r2SCAN gives Cm2H4Te (space group R-3m) an electron density-of-states effective mass of 3.9 m_0, a conduction band effective density of states Nc at 300 K of 2e+20 cm^-3, a separation between the lowest conduction band and the next one of the same spin of 0.07 eV, a hole effective mass mh* of 0.66 m_0, a mdh* of 1.8 m_0 and a Nv at 300 K of 6.1e+19 cm^-3.
r2SCAN gives LiY4AgO8 (space group Cmmm) an electron density-of-states effective mass of 3.6 m_0, a conduction band effective density of states Nc at 300 K of 1.7e+20 cm^-3, an energy offset of the second conduction band from the first of 3.91 eV, a hole effective mass mh* of 1.6 m_0, a mdh* of 4.9 m_0 and a Nv at 300 K of 2.7e+20 cm^-3.
r2SCAN+rVV10 gives CsNaPo (space group P4/nmm) an electron density-of-states effective mass of 0.20 m_0, a conduction band effective density of states Nc at 300 K of 2.3e+18 cm^-3, an energy offset of the second conduction band from the first of 0.69 eV, a hole effective mass mh* of 1.3 m_0, a mdh* of 2.3 m_0 and a Nv at 300 K of 8.5e+19 cm^-3.
r2SCAN gives orthorhombic Pb2MgWO6 an electron density-of-states effective mass of 2.2 m_0, a conduction band effective density of states Nc at 300 K of 8.3e+19 cm^-3, an energy offset of the second conduction band from the first of 0.00 eV, a hole effective mass mh* of 0.69 m_0, a mdh* of 0.73 m_0 and a Nv at 300 K of 1.6e+19 cm^-3.
r2SCAN+rVV10 gives C2H2ClN3 (space group Pca2_1, No. 29) an electron density-of-states effective mass of 1.8 m_0, a conduction band effective density of states Nc at 300 K of 5.8e+19 cm^-3, an energy offset of the second conduction band from the first of 0.14 eV, a hole effective mass mh* of 14 m_0, a mdh* of 11 m_0 and a Nv at 300 K of 8.8e+20 cm^-3.
r2SCAN predicts that Bi1 O12 Y6 (space group R-3, No. 148) has an electron density-of-states effective mass of 7.0 m_0, a conduction band effective density of states Nc at 300 K of 4.7e+20 cm^-3, a separation between the lowest conduction band and the next one of the same spin of 2.16 eV, a hole effective mass mh* of 4.3 m_0, a mdh* of 4.1 m_0 and a Nv at 300 K of 2.1e+20 cm^-3.
r2SCAN+U predicts that Mg1 Ni1 O9 P2 Sn1 (space group Pnma, No. 62) has an electron density-of-states effective mass of 0.48 m_0, a conduction band effective density of states Nc at 300 K of 8.3e+18 cm^-3, a separation between the lowest conduction band and the next one of the same spin of 0.31 eV, an energy separation to the opposite-spin conduction band minimum of 0.01 eV, a hole effective mass mh* of 3.3 m_0 and a mdh* of 3.5 m_0.
r2SCAN predicts that Ba1 Cs1 F3 (space group C2/c, No. 15) has an electron density-of-states effective mass of 0.51 m_0, a conduction band effective density of states Nc at 300 K of 9.1e+18 cm^-3, an energy offset of the second conduction band from the first of 0.94 eV, a hole effective mass mh* of 3.4 m_0, a mdh* of 8.4 m_0 and a Nv at 300 K of 6.1e+20 cm^-3.
r2SCAN+rVV10 gives Cu1 Ga2 I1 Te3 (space group Cm, No. 8) an electron density-of-states effective mass of 0.56 m_0, a conduction band effective density of states Nc at 300 K of 1e+19 cm^-3, an energy offset of the second conduction band from the first of 0.14 eV, a hole effective mass mh* of 0.51 m_0, a mdh* of 1.6 m_0 and a Nv at 300 K of 4.9e+19 cm^-3.
r2SCAN gives Al1 Ga1 Mg1 O4 (space group P4_122, No. 91) an electron density-of-states effective mass of 0.36 m_0, a conduction band effective density of states Nc at 300 K of 5.4e+18 cm^-3, an energy offset of the second conduction band from the first of 2.13 eV, a hole effective mass mh* of 2.7 m_0, a mdh* of 3.6 m_0 and a Nv at 300 K of 1.7e+20 cm^-3.
r2SCAN+rVV10 predicts that As4 Ba3 Ca3 P2 (space group P-62m, No. 189) has an electron density-of-states effective mass of 0.85 m_0, a conduction band effective density of states Nc at 300 K of 2e+19 cm^-3, an energy offset of the second conduction band from the first of 0.00 eV, a hole effective mass mh* of 0.72 m_0, a mdh* of 1.1 m_0 and a Nv at 300 K of 3.1e+19 cm^-3.
r2SCAN predicts that Ge3 S12 Y4 (space group R3c, No. 161) has an electron density-of-states effective mass of 7.2 m_0, a conduction band effective density of states Nc at 300 K of 4.9e+20 cm^-3, an energy offset of the second conduction band from the first of 0.00 eV, a hole effective mass mh* of 1.8 m_0, a mdh* of 3.1 m_0 and a Nv at 300 K of 1.4e+20 cm^-3.